{"formula": "intermetallic MgPd4Ag", "sg": "C2/m", "xc": "DFT (r2SCAN)", "average partial charge on magnesium by Bader partitioning [e]": 1.61, "average partial charge on palladium by Bader partitioning [e]": -0.38, "average partial charge on silver by Bader partitioning [e]": -0.09}
{"formula": "intermetallic ZrMoAl", "sg": "Amm2", "xc": "DFT (r2SCAN)", "volume-normalized absorption cross section of a small nanosphere in water (400–700 nm) [μm²/μm³]": 13, "volume-normalized absorption cross section of a small nanosphere in water (700–1350 nm) [μm²/μm³]": 4.0}